DFT results

Compound	Symmetry	Case	Functional	Result
Rb2PdH2	I4/mmm	(001) surface, 19.0 Å film	DFT-r2SCAN	theoretical smallest direct gap 1.578 eV
BeHgS2	Pna21	(100) surface, 6.4 Å film	DFT-HSE06	theoretical smallest direct gap 3.018 eV
As2 S1 Te2	R3̄m	2D form, 2L	MS-PBEl	theoretical smallest direct gap 0.979 eV
Cd1 Hg1 Te5 Zn3	Cm	-	PBEsol+D3(BJ)	theoretical smallest direct gap 0.480 eV
Br6 Tl2 Zr1	R3̄	-	DFT-HSE06	theoretical smallest direct gap 3.626 eV
Ge1 O4 Sn1	Pmmm	-	DFT (LDA)	theoretical smallest direct gap 0.675 eV
Au1 Cs1 S1	Cmcm	-	HISS	theoretical smallest direct gap 3.268 eV
Hf2Pt2AlSb	I-42d	-	HISS+SOC	theoretical smallest direct gap 1.301 eV; hole mass (harmonic mean over directions) 0.408 m_e